crystal, system, theory, distance of the struck atom from its site (at 314.52 fs) [Å], distance of the struck atom from its site (at 468.27 fs) [Å]
hafnium oxide (HfO2), "struck O lattice atom, monoclinic baddeleyite, a < b < c, β = 99°, PKA coordinated by 4 Hf, 192-atom supercell at 0 K, recoil direction about 3° from [100] and 61° from the direction to a bonded neighbor, impact parameter 1.1 Å to the O atom 2.8 Å ahead, single trajectory at a PKA energy of 42.8 eV", r2SCAN molecular dynamics, 7.22, 7.20